First-principles data

Crystal	Symmetry	Theory	Shortest Zr–Cl bond length [Å]	Shortest Zr–Br bond length [Å]	Shortest K–Cl bond length [Å]
K2ZrBr2Cl4	C2/m	r²SCAN+rVV10	2.47	2.63	3.25